First-principles data

## Nb2MoCN2 in P-6m2, (11-20) surface, 7.4 Å film
DFT (PBE) results
density of electronic states g(E) within roughly 0.2 eV on either side of the Fermi level: 0.618 states/eV per atom

## (11-20) dititanium carbide surface in R-3m, 6.1 Å thick layer
DFT-LDA results
density of electronic states g(E) within roughly 0.2 eV on either side of the Fermi level: 1.266 states/eV per atom

## (0001) α-zirconium surface in P63/mmc, 10.2 Å thick layer
PBEsol+SOC results
density of electronic states g(E) within roughly 0.2 eV on either side of the Fermi level: 1.558 states/eV per atom

## Ni3S2 in R32
DFT (PBEsol) results
density of electronic states g(E) within roughly 0.2 eV on either side of the Fermi level: 0.384 states/eV per atom

## rhombohedral Sb in R-3m, (0001) surface, 7.4 Å film
DFT (PBE) results
remark: doubtful
density of electronic states g(E) within roughly 0.2 eV on either side of the Fermi level: 0.097 states/eV per atom

## aluminum, (111) slab, about 12 Å thick, with tin in place of the outermost aluminum
PBE+D3 results
remark: doubtful: the k-mesh, or the interpolation on it, may be too coarse
density of electronic states g(E) within roughly 0.2 eV on either side of the Fermi level: 0.430 states/eV per atom

## gallium bismuthide in P4/nmm
SCAN results
remark: doubtful
density of electronic states g(E) within roughly 0.2 eV on either side of the Fermi level: 0.234 states/eV per atom

## Li2AuGa in F-43m, (110) surface, 6.5 Å film
AM05 results
density of electronic states g(E) within roughly 0.2 eV on either side of the Fermi level: 0.370 states/eV per atom

## (010) TaPtAl2 surface in Pmc21, 17.0 Å thick layer
DFT (r2SCAN) results
density of electronic states g(E) within roughly 0.2 eV on either side of the Fermi level: 0.569 states/eV per atom

## (10-10) ReRu surface in P-3m1, 4.8 Å thick layer
DFT (PBE) results
density of electronic states g(E) within roughly 0.2 eV on either side of the Fermi level: 1.241 states/eV per atom

## (110) TaTiRu2 surface in P4/mmm, 8.8 Å thick layer
DFT (PBE) results
density of electronic states g(E) within roughly 0.2 eV on either side of the Fermi level: 0.762 states/eV per atom

## (110) Heusler NbRu2Al surface, 8.6 Å thick layer
DFT (r2SCAN) results
density of electronic states g(E) within roughly 0.2 eV on either side of the Fermi level: 0.491 states/eV per atom

## 4Hb-TaSe2 in P63/mmc, sheet, 4 layers
optB86b-vdW results
density of electronic states g(E) within roughly 0.2 eV on either side of the Fermi level: 0.629 states/eV per atom

## orthorhombic silver(II) fluoride, isolated sheet, 1L nanosheet
PBE+rVV10L results
density of electronic states g(E) within roughly 0.2 eV on either side of the Fermi level: 0.866 states/eV per atom

## V2CO2 in I-4m2, isolated sheet, 3L
PBE+U results
density of electronic states g(E) within roughly 0.2 eV on either side of the Fermi level: 0.161 states/eV per atom
spin polarization near EF: 71.20 %
largest single-site spin moment (m_max): 1.070 μB

## (001) MnP-type platinum monogermanide surface in Pnma, 9.1 Å thick layer
DFT-LDA results
density of electronic states g(E) within roughly 0.2 eV on either side of the Fermi level: 0.468 states/eV per atom